Calculated properties

According to PET-OMat-S (machine-learned potential), Mn₂YbLiP₂ in P3̄m1 (remark: not the ground state) has an isotropic shear modulus μ (Hill approximation) of 66.60 GPa, an E_Hill of 162.8 GPa, an elastic stiffness c11 of 195.4 GPa, an elastic stiffness c12 of 63.31 GPa, an elastic stiffness c13 of 33.28 GPa and an elastic stiffness c33 of 228.1 GPa.

At the optPBE-vdW level, Ba5Sn in P4/mmm shows a formation energy from the elements of -0.22 eV atom⁻¹.